Calculated properties

ruthenium in P6_3/mmc, no. 194, rhodium on a ruthenium site at a coherent twin boundary (CTB) on (10-12); PBEsol on r²SCAN geometries (remark: not checked against measurements); segregation energy at the smaller site in the fault plane (negative = bound): 0.028 eV; minimum segregation energy among sites near the fault, negative if attractive: -0.069 eV